## Bi$_4$Y$_5$Se (I4/m)
r2SCAN+SOC results
remark: doubtful: it includes the strain energy of another functional's geometry
E$_f$: -1.3 eV/atom

## TiSnPtS6 (R3), sheet, 4 layers
r2SCAN+rVV10 results
remark: doubtful: the cells may differ in a second way, such as a distortion that only some of them made, so their differences needn't come from the stated change
ionization energy: 6.6 eV

## AuCsSe$_2$S (C2/c), neutral vacant S site (Va$_{S}$), 30-atom cell
HSE06 hybrid DFT results
average outward breathing displacement of the defect's nearest neighbours: -0.505 Å
max. displacement of host atoms: 0.612 Å

## TiGeO$_4$ (I4$_1$md), neutral vacant Ti site (Va$_{Ti}$), 48-atom cell, from the pure elements
r2SCAN meta-GGA results
energy of formation: 16.4 eV